Calculated properties

compound; symmetry; theory; remark; maximum on-site magnetic moment [Bohr magnetons]; spontaneous magnetization [T]; energy of the lowest non-ferromagnetic order relative to the ferromagnetic state [meV per magnetic atom]
triclinic ordered Mg0.875Zn0.125VO2; P-1, No. 2; HSE06 hybrid DFT; -; 2.18; 0.00; -263.4
Cs8K8Pb15PdCl48; P1; r²SCAN+rVV10; the magnetic order is undecided; 1.22; 0.01; 0.0